DFT results

| formula | space group | case | functional | onset of strong absorption (10 per μm) [eV] | reflectance at 589 nm [%] | refractive index at 589 nm | extinction coefficient at 589 nm | refractive index at 193 nm | extinction coefficient at 193 nm |
|---|---|---|---|---|---|---|---|---|---|
| ScBiO4 (scandium bismuth oxide) | Cmmm, orthorhombic | +1% biaxial strain in the (010) plane | GW (G0W0@HSE06) | 3.444 | 14.73 | 2.245 | 0.000 | 2.146 | 0.475 |